First-principles data

Compound	Space group	Case	Method	Result
baddeleyite-type hafnium(IV) oxide	-	Mo_Hf defect, charge 0, spin 1, about C1 symmetry, nucleus: Hf with 7 O at 2.04 to 2.25 Å, 3.41 Å from the atom with the most spin	HSE06 hybrid DFT	net spin on the atom (in its Voronoi cell) 0.004 electrons; net d spin on the atom (in its PAW sphere) 0.003 electrons
quartz (silicon(IV) oxide)	P3₂21, No. 154	Zn_Si defect, charge -1, spin 1/2, about C2 symmetry, nucleus: Si with 4 O at 1.60 to 1.61 Å, 4.1 Å from the atom with the most spin, mean of 2 alike	r2SCAN on HSE06 geometries	net spin on the atom (in its Voronoi cell) 0.001 electrons